Calculated properties

the reaction MoOCl4* → MoCl4* + O* on Mo(321) precovered with 5.4 Si per nm², 1.11 nm² cell
functional: harmonic transition-state theory on rev-vdW-DF2
remark: this method missed its lab check on clean surfaces' barriers; it may split as it lands; the barrier may be too high, as the path starts above the reactants' lowest state; may be too fast, as any rise to the separated fragments isn't counted; further bonds break past the saddle
log10(k<sub>1</sub>/s⁻¹), forward step, T = 200 °C: 7.3
log10(k<sub>1</sub>/s⁻¹), forward step, T = 300 °C: 8.3
log10(k<sub>1</sub>/s⁻¹), forward step, T = 400 °C: 9.0

zinc-blende gallium arsenide (F-43m, No. 216), hydrogen in an interstitial position adjacent to an oxygen-for-arsenic substitution, charge +2, Cs symmetry, local vibrational mode: the 4th highest of 5
functional: DFT (r2SCAN)
proportion of the vibrational mode's kinetic energy localised on the oxygen of the defect: 0.85
fraction of the mode's kinetic energy on a Ga atom 2.05 Å from the defect's O atom: 0.04
proportion of the vibrational mode's kinetic energy localised on the hydrogen of the defect: 0.03
fraction of the mode's kinetic energy on a Ga atom 2.06 Å from the defect's O atom: 0.03
angle between ⟨110⟩ and the displacement of the defect O atom: 1 °

In-Ga-O in the amorphous phase (In:Ga at. ratio 1:5), Ga atom (bonded to 5 O; 3.06 Å from the defect) at an O vacancy holding one H (charge +1; as H on metal; the missing O was bonded to 1 In and 2 Ga; nearest metals Ga at 2.0 Å, In at 2.1 Å, Ga at 3.0 Å, Ga at 3.1 Å and Ga at 3.6 Å)
functional: LAK on r²SCAN geometries
remark: such values missed their lab check; a learned potential made the glass
⁷¹Ga quadrupole coupling C_Q (eQV_zz/h): -22.5 MHz

IrO<sub>2</sub> (iridium oxide) (P4<sub>2</sub>/mnm, No. 136), argon interstitial migration, in the fastest direction, along [001], under 1 bar of Ar, as if the solution stayed dilute and no compound formed
functional: r²SCAN+rVV10 + harmonic transition-state theory on rescaled r²SCAN geometries and vibrations
remark: not checked against measurements; the small cell strains the saddle, raising its energy
log10 permeability in atoms/(m·s) at 100 °C: -109.1
log10 permeability in atoms/(m·s) at 400 °C: -53.9
log10 permeability in atoms/(m·s) at 800 °C: -28.2

gallium diffusion in the Cu lattice
functional: RPBE
remark: the same calculation in r2SCAN missed its lab check
energy of substitutional Ga above the most favourable Ga configuration there: 0.00 eV
ΔE(Ga_Cu–V_Cu) vs. the lowest-energy Ga configuration there: 0.90 eV

RuTi (Pm-3m, No. 221), manganese-for-ruthenium substitution
functional: optB86b-vdW on r²SCAN geometries
remark: not checked against measurements
solution energy of Mn relative to bulk Mn and bulk Ru: 0.61 eV

α-cristobalite SiO<sub>2</sub>(101) slab with single (Q3) silanols at a coverage of 4.9 nm⁻², C atom (in C12H15Hf; bonded to 3 H and C; one of 2 alike) of the adsorbed product of the step O-Hf(MeCp)2(OMe)* → O-HfH(MeCp)2* + H2C=O (earlier: Hf(MeCp)2Me(OMe) binds at O-H and loses Me as CH4), coverage 0.61 per nm²
functional: HSE06 ΔSCF on r²SCAN+rVV10 geometries
remark: not checked against measurements; the product may have lower forms
core-level C 1s binding-energy shift (relative to C bonded to 3 H and C in gaseous Hf(MeCp)2Me(OMe)): 0.15 eV

hydroxylated wurtzite ZnO(0001), with 5.6 bridging OH per nm², surface Zn atom (bonded to 3 O, and to N of the adsorbate; 1.4 Å below the adsorbate-free surface's top heavy atom; one of 2 alike) beside intact adsorbed N2H4, coverage 0.92 per nm²
functional: PBEsol ΔSCF on r²SCAN+rVV10 geometries
remark: the slab has an unscreened polarization field; the slab's own field lowers the top's lines by roughly 0.2 eV against the substrate's; a bond of the surface opens
Zn 2p3/2 chemical shift referenced to the substrate's own Zn 2p3/2 line: 0.37 eV

In-Ga-O in the amorphous phase (In:Ga at. ratio 1:1), Ga atom (bonded to 5 O; to 4 O without the defect; 3.20 Å from the defect) at an O vacancy (charge +2; the missing O was bonded to 1 In and 2 Ga; nearest metals Ga at 1.8 Å, In at 1.9 Å, Ga at 2.9 Å, Ga at 3.2 Å and In at 3.7 Å)
functional: DFT (r2SCAN)
remark: not checked against measurements; a learned potential made the glass; without the cell's charged background, about 0.2 eV higher per unit of positive charge; with the core hole its sign may differ
ΔE<sub>B</sub>(Ga 1s, initial state) with respect to the pristine-film Ga average: -0.06 eV
defect-induced initial-state shift in the Ga 1s binding energy of the same atom: -0.03 eV

InGaZnO4 (P2/m), N on O's site next to interstitial H, with its cations ordered, on the O site with 2 Ga + 2 Zn neighbours at a mean 2.03 Å, net spin 1 μB at charge +1 and 0 μB at charge 0, in a metastable form at charge +1
functional: HISS
remark: one charge is never the lowest (negative U); the pair isn't bound at some charges; the carrier changes its orbital on the way; from an extrapolated curve; such barriers missed their lab check, and real ones can be far lower
classical h⁺ capture barrier (CCD curve crossing, q<sub>initial</sub> = 0): 0.05 eV

CuAl<sub>2</sub> (copper dialuminide) (I4/mcm, No. 140), platinum diffusion via vacancies, starting from Pt on Al's site and a vacancy of Al, whose lowest pair has Pt moved to Cu's site
functional: DFT (r2SCAN)
remark: not checked against measurements; the host rearranges differently round the pair and the lone vacancy
solute–vacancy binding energy (positive = attractive): 0.27 eV

Al(acac)(CH<sub>3</sub>)<sub>2</sub>(ads) → Al(CH<sub>3</sub>)<sub>2</sub>(ads) + acac(ads) on Ni<sub>2</sub>Al<sub>3</sub>(10-11) with Al termination, acac: acetylacetonate
functional: harmonic transition-state theory on RPBE//rev-vdW-DF2
remark: DFT didn't follow the whole path
log10(k<sub>1</sub>/s⁻¹), forward step, T = 200 °C: 5.1
log10(k<sub>1</sub>/s⁻¹), forward step, T = 300 °C: 6.8
log10(k<sub>1</sub>/s⁻¹), forward step, T = 400 °C: 7.9
log10 of the reverse rate constant in s⁻¹ at 300 °C, per site at unit coverages: 9.4
log10 of the reactive sticking coefficient at 300 °C: -6.3

amorphous In-Ga-Zn oxide (In:Ga:Zn = 1:2:1), O atom (bonded to 3 Ga and 1 Zn; 3.04 Å from the defect) at interstitial H (charge +1; as a hydroxyl; nearest metals Ga at 2.4 Å, Ga at 2.4 Å, Zn at 2.6 Å, Zn at 2.7 Å and In at 2.8 Å)
functional: HSE06 on r²SCAN geometries
remark: such values missed their lab check; a learned potential made the glass
¹⁷O C_Q: 3.60 MHz

an extra F atom in amorphous Ta36Si14N50, in one cell, at the highest saddle of the easiest endless path, with nearby atoms Si 2.05, Ta 2.23, Ta 2.23, N 2.27, Ta 2.57 Å away, without zero-point energy
functional: RPBE on rescaled r²SCAN geometries
remark: not checked against measurements; a cell of the glass isn't fully settled; the settled glass's own saddles weren't calculated, which makes the barrier unsure; a most stable site has a host atom moved to another place, and a lower one may have been missed; for H in metallic glasses such barriers are mostly above the measured ones; a learned potential made the glass
activation barrier for diffusion: 2.36 eV

wurtzite gallium nitride (P6<sub>3</sub>mc, No. 186), ruthenium in an interstitial position, charge +1, spin 1/2, about Cs symmetry, nucleus: Ga with 4 N at 1.94 to 1.95 Å, 4.12 Å from the atom with the most spin, mean of 2 alike
functional: PBEsol on HSE06 geometries
remark: this charge is never the stable one; the isotropic part lacks core polarization
gallium-69 contact hyperfine constant: 26.4 MHz
b(⁶⁹Ga) (axial hf term, A∥ = a + 2b): 0.97 MHz

TiN (Fm-3m), in shear on (111) along [11-2], other stresses relaxed
functional: DFT (r2SCAN)
remark: past the first instability in r2SCAN
ρv² of the slowest elastic wave under 17.5% shear strain: 104.2 GPa
ρv² of the slowest elastic wave under 21% shear strain: 75.6 GPa
ρv² of the slowest elastic wave under 24.5% shear strain: 50.5 GPa
ρv² of the slowest elastic wave under 38.5% shear strain: -7.4 GPa

AlAs (aluminum arsenide) (F-43m, No. 216), As-site Si in the core of the 30° As-core Shockley partial, Burgers vector 1/6⟨112⟩, line along ⟨110⟩, glide plane (111), core structure: glide set, with its core atoms paired along the line, one defect per 16.1 Å of line
functional: DFT (r2SCAN)
shortest interatomic distance from Si in the bulk crystal (charge state -1): 2.40 Å
Löwdin partial charge of Si in the bulk for the -1 charge state: -0.43 e

monoclinic zirconia, silicon-for-zirconium substitution adjacent to a niobium-for-zirconium substitution, charge 0, spin 1/2, about C1 symmetry, nucleus: Nb with 7 O at 2.00 to 2.51 Å, part of the defect and with the most spin
functional: hybrid DFT (HSE06)
net spin within the atom's Voronoi cell: 0.749 electrons
s contribution to the site's PAW-sphere spin magnetisation: 0.005 electrons
local p-channel spin population (PAW-sphere projection): 0.007 electrons
atomic d spin population ρ<sub>d</sub> (PAW sphere): 0.728 electrons

defect complex of an oxygen vacancy and an added hydrogen atom near the a-ZrO<sub>2</sub>/a-Al<sub>2</sub>O<sub>3</sub> heterointerface, 0.6 Å into the amorphous ZrO2 from interface 1
functional: DFT (r2SCAN)
remark: one site in one model; a lower structure may be missing; the passivant doesn't stay bonded at the defect; a nearby site is lower; a lower state of another sort isn't counted; includes a wider rearrangement of the stack; its depth differs with its charge; not checked against measurements
H dissociation energy to interstitial H 5.8 Å into a-ZrO<sub>2</sub>, E<sub>F</sub> at the VBM of a-ZrO<sub>2</sub>: -0.80 eV
E<sub>b</sub>(H) referenced to H interstitial 5.8 Å inside a-ZrO<sub>2</sub>, bound > 0, E<sub>F</sub> = midgap of a-ZrO<sub>2</sub>: -0.80 eV

near-interfacial nitrogen vacancy in the HfO<sub>2</sub>/GaN(0001) system, 1.5 Å into the GaN from interface 1, the Ga face, (0001), of GaN against HfO2, at a site bonded to 4 Ga
functional: hybrid DFT (HSE06)
remark: one site in one model; the defect moves or rebonds away from this site
total spin magnetization in charge state +2: 1 μ_B
nearest Ga–Ga spacing across the vacancy for q = +2: 3.27 Å
largest atomic Hirshfeld spin population, on Ga, charge state +2: 0.39 μ_B

interstitial H atom near the interface of Si<sub>3</sub>N<sub>4</sub> with GaN(1-100), 5.8 Å into the GaN from interface 2, bonded to 1 Ga + 1 N at charge +1, bonded to 3 Ga at charge -1
functional: HISS
remark: one site in one model; a metastable level in HSE06; the H stays a proton, with its electrons on the stack's own atoms; the same calculation in HSE06 missed its lab check
trap energy E<sub>T</sub> − E<sub>V</sub> for the +1/0 transition, with respect to the GaN valence band: 4.00 eV
trap energy E<sub>T</sub> − E<sub>V</sub> for the 0/-1 transition, with respect to the GaN valence band: 2.52 eV

gaseous Mo(dmae)2, name: bis(2-dimethylaminoethoxo)molybdenum
functional: G0W0@ωB97X-D3(BJ)//ωB97X-D3(BJ)
remark: not checked against measurements; a ground state's spin is unsure
binding energy of the occupied level numbered 19 from the HOMO, degenerate sets counted once: 13.5 eV
binding energy of the occupied level numbered 20 from the HOMO, degenerate sets counted once: 14.3 eV
binding energy of the occupied level numbered 21 from the HOMO, degenerate sets counted once: 14.4 eV
binding energy of the occupied level numbered 22 from the HOMO, degenerate sets counted once: 14.9 eV
binding energy of the occupied level numbered 23 from the HOMO, degenerate sets counted once: 15.9 eV
binding energy of the occupied level numbered 24 from the HOMO, degenerate sets counted once: 16.6 eV

a single Ga adatom on bare AlN(10-10)
functional: HSE06+D3(BJ)//r²SCAN+rVV10
remark: the same calculation in r2SCAN+rVV10 missed its lab check on metal adatoms; D3's coefficients switch near this geometry
adatom adsorption energy E<sub>ads</sub> (gas-phase atom as zero, negative if bound): -2.386 eV

LaCl<sub>3</sub>(10-10) facet, reaction La* + Cl* + HNMe2(g) → La(NMe2)* + HCl(g) at a top La atom (originally bonded to 8 Cl), 1.96 nm² cell
functional: r²SCAN+rVV10
remark: not checked against measurements
reaction energy for uptake of the ligand: 1.46 eV

TiAlN<sub>2</sub> (I4<sub>1</sub>/amd, No. 141), vacancy-assisted diffusion of substitutional antimony on nitrogen sites, an ordered alloy
functional: optB86b-vdW on r²SCAN geometries
remark: not checked against measurements; activation energies built on it missed their lab check
E<sub>m</sub> in the (001) plane: 3.45 eV
upper bound on the 3D migration barrier: 3.64 eV
maximum saddle-point energy of the dopant-moving jumps, with the lowest dopant–vacancy pair as zero: 2.43 eV

HF<sub>2</sub>⁻-induced splitting of Sc(OH)F(H<sub>2</sub>O)-OSc(OH)<sub>2</sub>(H<sub>2</sub>O) (Sc<sub>2</sub>O<sub>3</sub> model cluster) at its Sc–O bond under aqueous conditions, 3 further explicit waters, etchant at 1 mol/L, an alternative to the lowest path found, a path on which the metal first binds the new group
functional: LC-ωPBE-D3(BJ)/SMD//B3LYP-D4
remark: this method missed its lab check; the metal has fewer neighbors than in many solids, so may react far more easily than its film; the metal may hold too few waters; ωB97M-V's barriers on metals are below measured ones; forms with a further bridge, which can be much lower, were left out
Gibbs free energy barrier at 25 °C (largest rise from the reactants or any preceding minimum): 49.2 kJ mol⁻¹

unmodified β-Ga<sub>2</sub>O<sub>3</sub>(010) surface, reaction Ga(OiPr)2* + iPrOH(g) → Ga(OiPr)3* + H* (on O) at a top Ga atom (originally bonded to 3 O), 1.37 nm² cell
functional: r²SCAN+rVV10
remark: not checked against measurements; a state may be metastable; the surface is metastable, as it has a lower form
reaction energy for uptake of the ligand: -1.37 eV

interstitial Cl in amorphous In-Ga-Zn oxide (In:Ga:Zn = 5:1:6), mean over sites
functional: HSE06 + transition-state theory with r²SCAN prefactors
remark: a learned potential made the glass; not checked against measurements; a lower hop is often missed; one hop doesn't show how mobile it is
log10 of the lowest-barrier hop rate per second, charge -1, Cl moving to another site, at 100 °C: -8.3
log10 of the lowest-barrier hop rate per second, charge -1, Cl moving to another site, at 250 °C: -2.2
log10 of the lowest-barrier hop rate per second, charge -1, Cl moving to another site, at 400 °C: 1.2

monoclinic hafnium oxide, vacant oxygen site adjacent to a calcium-for-hafnium substitution, on the O site with 3 Hf neighbours at a mean 2.08 Å, net spin 1 μB at charge -1 and 0 μB at charge -2, in a metastable form at charge -2
functional: DD-r²SCAN
remark: such barriers missed their lab check, and real ones can be far lower
classical electron capture barrier at charge -1 from the configuration coordinate diagram: 0.01 eV
Marcus barrier for conduction-band electron capture by the -1 charge state: 0.01 eV

isolated slab of 6 cation layers cleaved from bulk rutile TiO<sub>2</sub> (P42/mnm) along the (110) plane, 2×1 cell, bare, doped with 1 Zn for Ti and 1 O vacancy per 38 Å² cell, dopants in the second cation layer
functional: LDA on r²SCAN+rVV10 geometries
remark: not checked against measurements
solution energy (taking up wurtzite ZnO and giving off rutile TiO2): 1.780 eV per Zn
change in vacuum-level offset upon doping (face nearer the dopants minus far face): 0.45 eV

HfZrO<sub>4</sub> (HZO) (Pc, No. 7), lanthanum-for-hafnium substitution, net spin 3 μB at charge +2 and 2 μB at charge +1
functional: DD-r²SCAN + one-dimensional multiphonon theory with HSE06 coupling
remark: the same atoms are lower as another defect; the spin is unsure; the host also self-traps holes; from an extrapolated curve; such values missed their lab check badly, and real capture can be far faster
direct nonradiative multiphonon hole capture cross section at T = 300 K, initial charge state +1: 1.9e-16 cm²

elementary step SiClCH3(ad) → CH3(ad) + SiCl(ad) on HfSi(210) terminated by Si atoms (axis order b < c < a)
functional: r²SCAN+rVV10//rev-vdW-DF2
remark: the same calculation in rev-vdW-DF2 missed its lab check
intrinsic activation energy of the surface step, from the adsorbed reactant: 1.41 eV